formula & space group & functional & result \\
\hline
rhombohedral Y$_{2}$Pt$_{3}$Ge & R$\bar{3}$m, No. 166 & r²SCAN & electronic density of states N(E$_{F}$) with SO coupling 0.34 per eV per atom \\
Pd8Si2Sb & C2/m & r²SCAN & palladium 4d occupation number per atom 9.3; normalized first moment of the occupied Pd 4d projected density of states about E$_{F}$ -3.23 eV; silicon 3p occupation number per atom 2.7; normalized first moment of the occupied Si 3p projected density of states about E$_{F}$ -4.67 eV; antimony 5s occupation number per atom 1.6; normalized first moment of the occupied Sb 5s projected density of states about E$_{F}$ -10.23 eV \\